Calculated properties

aqueous-phase Si–N bond cleavage by H2O, assisted by H₃PO₄, at the SiF₂-NH linkage of the ring SiF₂NH(SiH₂NH) (cluster model of silicon nitride), 3 additional explicit H₂O, etchant at 1 mol L⁻¹, associative reaction path by ωB97M-V/C-PCM//B3LYP-D4 (remark: this method missed its lab check) → Gibbs energy ΔG of the post-reactive complex relative to the reactants at infinite separation (25 °C) -103.3 kJ mol⁻¹
the reaction Ti(CH3)Cl3* → Ti(CH3)Cl2* + Cl* on Al-terminated γ-TiAl(110) precovered with 17.5 Al per nm², 1.37 nm² cell by rev-vdW-DF2 (remark: DFT didn't follow the whole path) → Ti-Cl bond length in the transition state (breaking bond) 2.29 Å, ν_imag of the transition state (magnitude, slab frozen) 38 cm⁻¹, net charge on the adsorbate at the saddle point (Bader partitioning) -0.41 e, ΔZPE‡ (forward) -0.02 eV
aqueous cleavage of the Si-Si bond of Si(OSiH3)(SiH3)(OH)-SiH3 (a cluster model of silicon with oxygen) by F⁻, 1 M etchant, 3 more waters treated explicitly, associative channel, distinct from the lowest-lying path found by ωB97M-V/C-PCM//B3LYP-D4 (remark: this method missed its lab check; rough, as a constrained structure stands in for a saddle) → Gibbs free energy barrier at 25 °C (largest rise from the reactants or any preceding minimum) 32.8 kJ mol⁻¹
amorphous In-Ga-Zn oxide (In:Ga:Zn = 10:1:1), 11 O atoms (those within 4 Å of the defect) at an O vacancy (charge +2; the missing O was bonded to 4 In; nearest metals In at 2.3 Å, In at 2.5 Å, In at 2.5 Å, In at 3.1 Å and In at 3.6 Å) by r2SCAN (remark: not checked against measurements; a learned potential made the glass; without the cell's charged background, about 0.2 eV higher per unit of positive charge) → mean O 1s ΔBE (initial state, same atoms, defective minus defect-free) 0.28 eV
aqueous-phase [Mn(H₂PO₄)(OH)(H₂O)₄]+, octahedral, quintet, ligand bound by 1 phosphoryl O, protonated at phosphoryl O ×2; ligand, in any protonation state: phosphate by ωB97M-V/SMD//B3LYP-D4 with 12 explicit outer waters → total outer-water charge (IAO) 0.49 e
Ru(0001)-(2×2) with 0.25 ML of O in hcp sites, surface Ru atom (bonded to O and 9 Ru, and to N of the adsorbate; 1.1 Å below the adsorbate-free surface's top heavy atom; one of 2 alike) beside intact adsorbed NH, adsorbate coverage of 0.99 per nm² by r2SCAN+rVV10 → Ru-O bond distance 2.04 Å, shortest Ru-Ru bond distance 2.61 Å, longest Ru–Ru bond 2.84 Å, ruthenium–nitrogen bond distance to the adsorbate 2.00 Å
c-BN, Va_{B}, spin-polarized, total moment 2 μB at charge state +1 and 3 μB at charge state 0, not the lowest-energy structure but a metastable one at charge state +1 by HSE06 (remark: may be a broken-symmetry spin state) → (+1/0) thermodynamic transition level above the valence band edge 0.21 eV, donor ionization energy (+1/0) 5.58 eV
Cl-covered monoclinic HfO₂(1̄11), 9.2 Cl atoms/nm², reaction Hf(CH3COO)* + Cl* + CH3COOH(g) → Hf(CH3COO)2* + HCl(g) at a top Hf atom (originally bonded to 4 O and 3 Cl), simulation cell with a 1.31 nm² cross-section parallel to the surface by ωB97M-V//r2SCAN+rVV10 (remark: not checked against measurements; includes the strain of a crowded layer; may include a rearrangement of the surface) → ΔE of ligand uptake -0.78 eV
amorphous indium zinc oxide with an atomic In:Zn ratio of 2:1, O atom (bonded to 2 In and 1 Zn; 2.69 Å from the defect) at an O vacancy with one H 2.5 Å away (charge -1; as H on metal; the missing O was bonded to 4 In; the metals nearest to the vacant site are In at 1.6 Å, In at 1.9 Å, In at 2.4 Å, In at 2.6 Å and Zn at 3.6 Å) by HSE06 on r2SCAN geometries (remark: such values missed their lab check; a learned potential made the glass; it may ionize in a larger cell; metals trap two of the electrons, and in HSE06 such forms are almost never as stable as charge +1) → C_Q (e²qQ/h) of ¹⁷O 4.85 MHz
rock-salt MgO with 1 B and 1 Li on Mg sites in a 16-formula-unit supercell, most stable arrangement identified, unstressed, Cm (No. 8), pseudo-cubic frame a ≤ b ≤ c, mechanically clamped monodomain at 0 K by r2SCAN+rVV10 with PBEsol's Born charges and ε∞ (remark: this method missed its lab check; r2SCAN+rVV10 misses the rise in permittivity seen in real (Be,Mg)O films) → mean static relative permittivity 9.61, total (electronic + ionic) dielectric constant along a 9.40, total (electronic + ionic) dielectric constant along b 9.40, static permittivity ε_c 10.0
amorphous In-Ga-Zn oxide (In:Ga:Zn = 2:1:2), O atom (bonded to 1 Ga and 2 Zn; to 1 In, 1 Ga and 2 Zn without the defect; 2.77 Å from the defect) at interstitial H (charge -1; as a hydroxyl; nearest metals Ga at 2.3 Å, Zn at 2.4 Å, In at 2.9 Å, Zn at 3.1 Å and In at 3.3 Å) by LAK on r2SCAN geometries (remark: such values missed their lab check; a learned potential made the glass; the structure isn't a minimum in HSE06; metals trap two of the electrons, and in HSE06 such forms are almost never as stable as charge +1; includes a lasting rearrangement of the glass) → C_Q (e²qQ/h) of ¹⁷O 4.72 MHz
the gas-phase protolysis WF6 + PH3 → W(PH2)F5 + HF by ωB97M-V//ωB97X-D3(BJ) (remark: this method missed its lab check on transition metals' reaction enthalpies) → heat of reaction ΔH at 298 K 144.8 kJ mol⁻¹, free enthalpy of reaction Δ_rG at 100 °C and 1 bar 136.8 kJ mol⁻¹, free enthalpy of reaction Δ_rG at 200 °C and 1 bar 134.6 kJ mol⁻¹, free enthalpy of reaction Δ_rG at 300 °C and 1 bar 132.3 kJ mol⁻¹, free enthalpy of reaction Δ_rG at 400 °C and 1 bar 129.8 kJ mol⁻¹